Calculations on an O atom (neighbours Ga at 1.87 Å (which has 4 O), Zn at 2.06 Å (4 O), Ga at 2.18 Å (5 O), In at 2.23 Å (5 O)) in a-InGaZnO4 model prepared by cooling at 270 K/ps (defect-free, quenched sample 5, 1 eV broadening, energy scale calibrated to ZnO's measured peak) with LAK with a full core hole on r2SCAN geometries (remark: such values missed their lab check; a learned potential made the glass) yield a leading-edge position of the O K-edge XAS at σ_abs = 0.25 Mb of 532.21 eV, a center of mass of the O K-edge XAS spectrum between 528 and 548 eV of 538.25 eV, a position of the 1st of 2 absorption peaks at the O K edge of 534.2 eV and a photon energy of O K-edge absorption peak 2 of 2 of 538.3 eV.